Simulation summary

According to dielectric-dependent range-separated hybrid r²SCAN, an adatom of Al on free-standing monolayer 1T-PtS2 (remark: the same atoms are lower as another defect; such values missed their lab check) has a charge-state transition level (+2/+1) referenced to the VBM of 0.17 eV, a charge-state transition level (+2/+1) under the CBM of 2.99 eV, an ε(+2/+1) vs. vacuum of -7.09 eV, a charge-state transition level (+1/0) referenced to the VBM of 1.40 eV, a charge-state transition level (+1/0) under the CBM of 1.76 eV and an ε(+1/0) vs. vacuum of -5.87 eV.